Computed values

Crystal & Symmetry & Method & Result \\
\hline
Rb2W2O3(O2)4·3H2O (010) surface & P-1, no. 2 & DFT-r2SCAN & surface energy γ 0.2 J/m2 \\
(NO2)Zr6(SO4)5F15 & P1, no. 1 & DFT-r2SCAN & shear modulus 6 GPa; Young's modulus 16 GPa \\